Calculated properties

We ran MACE-MPA-0 (machine-learned potential) on TiV2Ga3 [Cmmm] and found that its min. optical phonon freq. at Γ (imag. as negative) is 150.5 1/cm.
We ran DFT-r2SCAN on PbZn3Se4 [R3m] and found that its ΔE_f is -0.70 eV/atom.
When ordered KCuS0.5Te0.5 [Amm2] (using the Rb2Cu2STe cell parameters) is calculated with DFT-PBEsol, the electron effective mass is 0.36 mₑ.
We ran DFT (LDA) on ordered PbSe0.5Te0.5 [Pmn21] (remark: doubtful) and found that its ΔE_f is -0.45 eV/atom.